First-principles data

We ran B3LYP-D4/C-PCM on the second TS of Si-N bond scission by the OH⁻ ion in aqueous solution (Si(NH2)2(OH)-NH2 cluster model of silicon nitride) (3 further explicit waters, etchant at 1 mol/L, associative path; at this point: H transfer) and found that its Si–N_LG distance (LG: leaving group) is 1.844 angstrom and its abs(ν_imag) is 965 cm-1.
When the first transition state in the aqueous cleavage of the Si-N bond of Si(NH2)2F-NHSiH3 (a cluster model of silicon nitride) by HF (3 further explicit waters, etchant at 1 mol/L, associative path; at this point: Si-F forms) is calculated with B3LYP-D4/C-PCM, the Si–N_LG distance (LG: leaving group) is 1.688 angstrom, the abs(ν_imag) is 96 cm-1, the Si-F distance (forming bond) is 2.689 angstrom and the angle between the incoming and leaving groups at the reaction center is 82 degrees.
When the first transition state in the aqueous cleavage of the Si-N bond of Si(OH)3-NH2 (a cluster model of silicon nitride) by acid hydrolysis with H3O⁺ (6 further explicit waters, etchant at 1 mol/L, associative path; at this point: Si-O forms) is calculated with B3LYP-D4/C-PCM, the Si–N_LG distance (LG: leaving group) is 1.837 angstrom, the abs(ν_imag) is 65 cm-1, the Si-O distance (forming bond) is 2.787 angstrom and the angle between the incoming and leaving groups at the reaction center is 172 degrees.
When the seventh transition state in the aqueous cleavage of the Si-N bond of Si(NH2)2(OH)-NHSiH3 (a cluster model of silicon nitride) by acetic acid (3 further explicit waters, etchant at 1 mol/L, associative path; at this point: Si-N breaks) is calculated with B3LYP-D4/C-PCM, the Si–N_LG distance (LG: leaving group) is 2.494 angstrom and the abs(ν_imag) is 104 cm-1.